Calculations on the reaction Si(nPr)Cl3 → SiC3H7Cl2* + Cl* (Si(nPr)Cl3 = trichloro(propyl)silane) on bare Cu(111) (0.88 nm² cell, gas at 10 Pa) with transition-state theory on optB88-vdW//r2SCAN+rVV10 (remark: r2SCAN+rVV10 missed its lab check on sticking probabilities; with estimated vibrations) yield a log10 of the net rate per site in s⁻¹, ignoring competing reactions (150 °C) of -4.7, a log10 of the net rate per site in s⁻¹, ignoring competing reactions (250 °C) of -3.9, a log10 of the net rate per site in s⁻¹, ignoring competing reactions (350 °C) of -4.7 and a log10 of the net rate per site in s⁻¹, ignoring competing reactions (450 °C) of -5.8.